First-principles data

At the r²SCAN level, an In atom (with a share of the trapped electrons; neighbours O at 2.19, 2.20, 2.26, 2.28 and 2.44 Å; nearest metal Ga at 3.07 Å; 1.91 Å from the defect) at an O vacancy (charge 0; the missing O was bonded to 2 In and 2 Ga; nearest metals Ga at 1.7 Å, In at 1.9 Å, Ga at 2.6 Å, In at 2.7 Å and Ga at 3.6 Å) in amorphous multicomponent oxide with In, Ga and Zn cations in a mole ratio of 2:3:1 (remark: not checked against measurements; a learned potential made the glass; with the core hole its sign may differ) shows an initial-state contribution to the In 1s binding energy shift from the average over In atoms in the defect-free film of 0.26 eV and an initial-state In 1s core-level binding energy shift relative to the same atom in the defect-free structure of 0.46 eV.
At the r²SCAN level, an In atom (with a share of the trapped electrons; neighbours O at 2.14, 2.18, 2.25 and 2.38 Å; nearest metal In at 3.00 Å; 1.71 Å from the defect) at an O vacancy with one H 2.2 Å away (charge -1; as H on metal; the missing O was bonded to 2 In and 1 Zn; the metals nearest to the vacant site are Zn at 1.7 Å, In at 1.7 Å, In at 1.9 Å, Zn at 3.1 Å and Zn at 3.5 Å) in amorphous In-Zn oxide (In:Zn = 1:1) (remark: not checked against measurements; a learned potential made the glass; it may ionize in a larger cell; metals trap two of the electrons, and in HSE06 such forms are almost never as stable as charge +1; without the cell's charged background, about 0.2 eV higher per unit of positive charge; with the core hole its sign may differ) shows an initial-state contribution to the In 1s binding energy shift from the average over In atoms in the defect-free film of 0.17 eV and an initial-state In 1s core-level binding energy shift relative to the same atom in the defect-free structure of 0.41 eV.
According to r²SCAN, an In atom (bonded to 5 O; 3.37 Å from the defect) at interstitial H (charge +1; as a hydroxyl; nearest metals Zn at 2.3 Å, Zn at 2.5 Å, Zn at 2.5 Å, Zn at 2.6 Å and Ga at 2.8 Å) in amorphous multicomponent oxide with In, Ga and Zn cations in a mole ratio of 2:1:3 (remark: not checked against measurements; a learned potential made the glass; without the cell's charged background, about 0.2 eV higher per unit of positive charge; with the core hole its sign may differ) has an initial-state contribution to the In 1s binding energy shift from the average over In atoms in the defect-free film of -0.06 eV and an initial-state In 1s core-level binding energy shift relative to the same atom in the defect-free structure of 0.06 eV.
According to r²SCAN, an In atom (bonded to 5 O; 3.91 Å from the defect) at interstitial H (charge -1; as H on metal; nearest metals In at 1.8 Å, In at 1.9 Å, In at 3.1 Å, In at 3.3 Å and Ga at 3.4 Å) in amorphous multicomponent oxide with In, Ga and Zn cations in a mole ratio of 3:1:1 (remark: not checked against measurements; a learned potential made the glass; usually not the lowest form at this charge; without the cell's charged background, about 0.2 eV higher per unit of positive charge; with the core hole its sign may differ) has an initial-state contribution to the In 1s binding energy shift from the average over In atoms in the defect-free film of -0.32 eV and an initial-state In 1s core-level binding energy shift relative to the same atom in the defect-free structure of -0.27 eV.